Calculated properties

PBE predicts that Al$_7$Au$_3$Lu (R$\bar{3}$c, #167) (+1% [11$\bar{2}$0] uniaxial strain, lateral dimensions fixed) has a density of electronic states g(E) within roughly 0.4 eV on either side of the Fermi level of 0.200 states/eV per atom, a strain energy per atom of 0.920 meV per atom and a uniaxial tensile stress (negative in compression) of 1.598 GPa.
r2SCAN+D4 gives 6H-cadmium(II) iodide (P3m1, #156) (remark: doubtful: it includes the strain energy of another functional's geometry) a ΔE relative to R3m of -0.92 meV per atom.